| formula | case | theory | remark | energy relative to AbBcA BaAcB stacking [meV per unit cell] |
|---|---|---|---|---|
| a bilayer of α-In2Se3 (fourfold side down) in AbBcA AcCbA stacking | sites lettered from the bottom, anions in capitals | HSE06-D3(BJ) on r²SCAN+rVV10 geometries | not checked against measurements; a layer's own planes slip at some shifts, so it may keep its form only by symmetry; sensitive to the layer spacing, which this method didn't relax | 150.82 |